[DFT (PBE)] γ-Ge3N4 in Fd-3m (remark: doubtful: it includes the strain energy of another functional's geometry): relative energy E_rel (reference: P31c structure) = 102.8 meV atom⁻¹
[DFT (PBEsol)] willemite-II silicon nitride: relative energy E_rel (reference: P31c structure) = 83.42 meV atom⁻¹